Formula & Symmetry & experiment & Functional & Result \\
\hline
CaWO4 (calcium tungstate) & P2/c, monoclinic & - & DFT-r2SCAN & effective electron mass at 19° to the [10−1] direction 2.9 m₀; b-axis electron effective mass 3.1 m₀; effective electron mass at 19° to the [101] direction 14 m₀ \\
ZnVSiO5 & P-1, triclinic & - & r²SCAN+U & effective mass of electrons along the crystallographic c axis 1.1 m₀; electron effective mass m* along a direction tilted 6° from the reciprocal axis a* 9.5 m₀; conduction-band effective mass at 16° to the b direction 30 m₀ \\
RbKGeSe2S & C2/m & - & r²SCAN+rVV10 & b-axis electron effective mass 0.81 m₀; me* (21° from c*) 0.83 m₀; effective mass of electrons in the [10−1] direction 1.8 m₀ \\
KAuH & C2/m & - & DFT-r2SCAN & me* (21° from c*) 0.37 m₀; b-axis electron effective mass 0.41 m₀; effective mass of electrons in the [10−1] direction 0.76 m₀ \\
Sn2P2S6 (tin thiohypodiphosphate) & P21/c, monoclinic & - & DFT-r2SCAN & electron effective mass m* along a direction tilted 4° from the reciprocal axis a* 0.25 m₀; electron effective mass in a direction tilted 4 degrees from the c axis 1.6 m₀; b-axis electron effective mass 3.0 m₀ \\
Ca2InMoO6 & C2/m, monoclinic & - & r²SCAN+U & electron effective mass perpendicular to the ab plane 0.98 m₀; b-axis electron effective mass 1.1 m₀; me* along a 1.2 m₀ \\
LiH2SeI & Pmma, orthorhombic & - & r²SCAN+rVV10 & effective mass of electrons along the crystallographic c axis 0.23 m₀; b-axis electron effective mass 0.57 m₀; me* along a 2.0 m₀ \\
HoWO4Br & P-1, triclinic & - & DFT-r2SCAN & conduction-band effective mass at 24° to the b direction 1.4 m₀; electron effective mass m* along a direction tilted 20° from the reciprocal axis a* 1.8 m₀; effective electron mass at 13° to the [011] direction 2.2 m₀ \\
KBaI3 & Cmcm, orthorhombic & - & r²SCAN+rVV10 & me* along a 0.42 m₀; b-axis electron effective mass 0.96 m₀; effective mass of electrons along the crystallographic c axis 1.9 m₀ \\
C9H7ClF3NO4S & P-1 & - & r²SCAN+rVV10 & electron effective mass in a direction tilted 17 degrees from the a axis 1.9 m₀; effective electron mass at 17° to the b* axis 5.4 m₀; me* (4° from c*) 32 m₀ \\
ZnSnSi4O10 & P4/ncc, tetragonal & - & DFT-r2SCAN & effective mass of conduction electrons within the a–b plane 9.6 m₀; effective mass of electrons along the crystallographic c axis 4.9 m₀ \\
SrCaMnO4 & I4mm, tetragonal & - & r²SCAN+U & effective mass of conduction electrons within the a–b plane 0.29 m₀ \\
RbLuZnTe2S & Cmcm, orthorhombic & - & r²SCAN+rVV10 & me* along a 0.25 m₀; effective mass of electrons along the crystallographic c axis 0.62 m₀; b-axis electron effective mass 1.1 m₀ \\
KIn(BF4)2 & P-3 & - & DFT-r2SCAN & effective mass of conduction electrons within the a–b plane 0.97 m₀; effective mass of electrons along the crystallographic c axis 0.78 m₀ \\
La2Co2O7 & I-4, tetragonal & - & r²SCAN+U & effective mass of conduction electrons within the a–b plane 0.84 m₀; effective mass of electrons along the crystallographic c axis 7.2 m₀ \\
wurtzite cadmium telluride & - & CdTe (F-43m): electron mass 0.096 m_e (298 K, density-of-states); CdTe (zincblende, F-43m): electron mass 0.11 m_e (300 K) & r²SCAN+rVV10 & effective mass of conduction electrons within the a–b plane 0.11 m₀; effective mass of electrons along the crystallographic c axis 0.094 m₀ \\
AgNpBr5 & C2/c, monoclinic & - & r²SCAN+rVV10 & effective electron mass at 8° to the [101] direction 9.2 m₀; b-axis electron effective mass 28 m₀; effective electron mass at 6° to the [10−1] direction 41 m₀ \\
MnRhPuO6 & C2/c, monoclinic & - & r²SCAN+U & effective electron mass at 13° to the [101] direction 0.81 m₀; effective electron mass at 17° to the [10−1] direction 3.4 m₀; b-axis electron effective mass 4.6 m₀ \\
C28H16N4O2S2 & P-1, triclinic & - & r²SCAN+rVV10 & effective electron mass at 6° to the [110] direction 0.63 m₀; effective electron mass at 4° to the [1−10] direction 1.4 m₀ \\
Na2MnRh2S6 & C2/m, monoclinic & - & DFT-r2SCAN & b-axis electron effective mass 1.8 m₀; electron effective mass in a direction tilted 6 degrees from the a axis 4.5 m₀; me* (6° from c*) 5.6 m₀ \\
BaMgSbF7 & P21/c, monoclinic & - & DFT-r2SCAN & electron effective mass in a direction tilted 13 degrees from the a axis 1.9 m₀; b-axis electron effective mass 2.4 m₀; me* (13° from c*) 2.5 m₀ \\
C16H13Cl2P & P-1, triclinic & - & r²SCAN+rVV10 & electron effective mass m* along a direction tilted 19° from the reciprocal axis a* 1.8 m₀; conduction-band effective mass at 21° to the b direction 4.2 m₀; electron effective mass in a direction tilted 3 degrees from the c axis 13 m₀ \\
Sr3Th2ZrP6 & C2/m & - & r²SCAN+rVV10 & b-axis electron effective mass 0.24 m₀; effective electron mass at 11° to the [101] direction 0.25 m₀; effective electron mass at 10° to the [10−1] direction 0.31 m₀ \\
Rb2LiRuBr6 & C2/m, monoclinic & - & r²SCAN+rVV10 & b-axis electron effective mass 2.5 m₀ \\
Bi3O2S3 & I4/mmm, tetragonal & - & r²SCAN+rVV10 & effective mass of conduction electrons within the a–b plane 0.16 m₀ \\
AgIn(SO4)2 & C2/m, monoclinic & - & DFT-r2SCAN & b-axis electron effective mass 0.43 m₀; effective electron mass at 12° to the [101] direction 0.51 m₀; effective electron mass at 18° to the [10−1] direction 0.59 m₀ \\
In3ICl2 & I4/mmm, tetragonal & - & r²SCAN+rVV10 & effective mass of conduction electrons within the a–b plane 0.39 m₀; effective mass of electrons along the crystallographic c axis 0.30 m₀ \\
C12H8N4O & Fdd2, orthorhombic & - & r²SCAN+rVV10 & effective mass of electrons along the crystallographic c axis 13 m₀; me* along a 16 m₀; b-axis electron effective mass 25 m₀ \\
orthorhombic Ru2Ge3 & - & - & DFT-r2SCAN & effective mass of electrons along the crystallographic c axis 0.89 m₀; me* along a 2.8 m₀; b-axis electron effective mass 9.4 m₀ \\
BiIn2IrO8 & Cmmm, orthorhombic & - & DFT-r2SCAN & me* along a 3.2 m₀; b-axis electron effective mass 4.5 m₀; effective mass of electrons along the crystallographic c axis 9.8 m₀ \\
Sc(IO3)3 & R-3 & - & r²SCAN+rVV10 & effective mass of conduction electrons within the a–b plane 3.7 m₀; effective mass of electrons along the crystallographic c axis 0.79 m₀ \\
RbTiSeS2 & P-1 & - & r²SCAN+rVV10 & electron effective mass in a direction tilted 7 degrees from the a axis 0.86 m₀; me* (6° from c*) 2.4 m₀; effective electron mass at 11° to the b* axis 11 m₀ \\